Simulation summary

The (11-20) surface of Co3Ag in P-6m2 (6.4 Å film) was studied in DFT-r2SCAN, where its work function equals 4.34 eV.

InAl2GaAs2Sb2 in Cm, No. 8 was studied in PET-OMat-S (machine-learned potential), where its longitudinal speed of sound in a polycrystal equals 4.348 km/s, its transverse speed of sound in a polycrystal equals 2.463 km/s and its elastic Debye temperature equals 267.9 K.

Within HISS+SOC, the (010) Ba7Sb4O surface in C2/m, No. 12 (d_slab = 8.5 Å) is found to have an ionization potential of 3.24 eV.

A neutral vacant O site (VO) in a sheet of CaO4Cl2 (28-atom simulation cell, with respect to the elemental phases) was studied in SevenNet-0+D3(BJ) (machine-learned potential), where its defect formation energy equals 0.49 eV.

Within DFT-r2SCAN, a neutral Cu interstitial defect (Cu_i) in CaAgBi in Cmc2_1, No. 36 (24-atom simulation cell, with respect to the elemental phases) is found to have a defect formation energy of 1.55 eV.

Within DFT (LDA), a (110) film of ScPt2In (about 7 Å thick) is found to have a density of states within about 0.2 eV of the Fermi level of 0.347 states/eV per atom.

Within DFT-HSE06, S at the O position (SO) (4-fold site) in pyrochlore Mn2Sb2O7 (1-in-28 replacement) (remark: not the ground state) is found to have a computed widest gap near the Fermi level of 1.096 eV, a computed gap between filled and empty levels of 1.096 eV, a net spin moment of the cell of 40 μB and a largest spin moment on one atom of 4.473 μB.

A neutral vacant In site (VIn) (11-fold site) in ZrPtIn5 in P4/mmm, No. 123 (28-atom host supercell) was studied in r2SCAN+SOC, where its density of states within about 0.4 eV of the Fermi level equals 0.389 states/eV per atom.

Within DFT-r2SCAN, the (010) surface of Ga2Ti2O7 in P21/c (9.8 Å film) is found to have an ionization potential of 7.54 eV.

Within DFT-PBEsol, the (110) MoIr surface in P4/mmm, No. 123 (d_slab = 3.9 Å) (remark: doubtful) is found to have a density of states within about 0.2 eV of the Fermi level of 1.028 states/eV per atom.

Within WC, Pb at the Cu position (PbCu) in CuHg2GaTe4 in I-42m, No. 121 (1-in-4 replacement) (remark: doubtful) is found to have a substitution energy of 0.68 eV.

the (10-10) CaAg2Ga surface in R-3m, No. 166 (d_slab = 5.2 Å) was studied in HISS, where its computed band gap equals 0.00 eV.

Within DFT-PBEsol, a neutral vacant Zn site (VZn) (next to 12 Zn) in AgZn4 in I4/mmm, No. 139 (25-atom host supercell) is found to have a density of states within about 0.4 eV of the Fermi level of 0.270 states/eV per atom.

Within DFT-HSE06, Bi substituting for Se (site 1 of 2) in Pb8S5Se3 in P-1 (1 in 6) is found to have a computed widest gap near the Fermi level of 0.344 eV and a computed gap between filled and empty levels of 0.000 eV.

Within rev-vdW-DF2, a 2D sheet of ordered Sn0.5Ge0.5Te in R3m, No. 160 (1L) (remark: doubtful) is found to have an ionization potential of 5.04 eV.

Within vdW-DF-C09, W at the Zn position (WZn) (4-fold site) in Zn2Mo3O8 in P6_3mc, No. 186 (1-in-4 replacement) (remark: doubtful: it includes the strain energy of another functional's geometry) is found to have a substitution energy of 1.57 eV.

Within DFT-PBEsol, Zr3Ga3Al in C2/m, No. 12 (remark: without LO-TO splitting) is found to have a top optical phonon of 357 cm⁻¹.

BaAuBiSe3 in P2_1/m, No. 11 was studied in DFT-HSE06, where its hole mass (harmonic mean over directions) equals 1.209 m_e.

Ag at the Mo position (AgMo) (next to 4 Nb and 4 W) in Nb3W2Mo4 in P-3m1, No. 164 (1-in-16 replacement) was studied in DFT-r2SCAN, where its lattice constant a equals 4.512 Å, its lattice constant c equals 8.374 Å, its mean distance from the doped site to its 8 nearest neighbours equals 2.799 Å and its change in volume per atom equals 0.340 %.

Within DFT-HSE06, HgZn2Se3 in Cc, No. 9 is found to have a computed widest gap near the Fermi level of 1.356 eV and a computed gap between filled and empty levels of 1.356 eV.

Within mBEEF, Ti2RuB2 in P4/mbm (remark: doubtful: it includes the strain energy of another functional's geometry) is found to have an energy of formation of -0.91 eV per atom.

the (110) Sr2Mn2SnO8 surface in C2/m, No. 12 (d_slab = 15.5 Å) was studied in HISS, where its ionization potential equals 6.63 eV.

Within DD-r2SCANH, Se at the S position (SeS) (site 2 of 2) in Al2S2ClBr in Cm, No. 8 (1-in-12 replacement) is found to have a computed widest gap near the Fermi level of 5.780 eV and a computed gap between filled and empty levels of 5.780 eV.

the (101) ordered Ta1.5Nb0.5Mn surface in P4/mmm, No. 123 (d_slab = 11.7 Å) was studied in DFT-HSE06, where its density of states within about 0.2 eV of the Fermi level equals 0.553 states/eV per atom.

Within TM, Se at the O position (SeO) (next to 1 Ir) in Ba2IrO4 in I4/mmm, No. 139 (1-in-20 replacement) (remark: doubtful: it includes the strain energy of another functional's geometry) is found to have a substitution energy of 2.92 eV.

Within r2SCAN+SOC, the (100) CaBe2Ge2-type SrPd2Sb2 surface (d_slab = 6.9 Å) (remark: doubtful: it includes the strain energy of another functional's geometry) is found to have a surface energy of 0.77 J/m².

Within MS-B86bl, the (11-20) TaNbC surface in P3m1, No. 156 (d_slab = 6.2 Å) is found to have a work function of 3.23 eV.

the (010) LiMnF4 surface in P2_1/c, No. 14 (d_slab = 9.3 Å) was studied in DFT-HSE06, where its electron affinity equals 5.09 eV.

the (100) ThOsSi3 surface in I4mm, No. 107 (d_slab = 12.6 Å) was studied in DFT-r2SCAN, where its density of states within about 0.2 eV of the Fermi level equals 0.406 states/eV per atom.

Within MACE-MPA-0 (machine-learned potential), the (11-20) Cr4InAlC2 surface in P-6m2, No. 187 (d_slab = 5.7 Å) is found to have a surface energy of 2.06 J/m².

Within AM05, the (110) surface of AlN in P42/mnm (5.6 Å film) (remark: doubtful: it includes the strain energy of another functional's geometry) is found to have a surface energy of 2.65 J/m².

Within SevenNet-l3i5 (machine-learned potential), BaRhO6I in P312, No. 149 is found to have a volume of 15.9 Å³ per atom.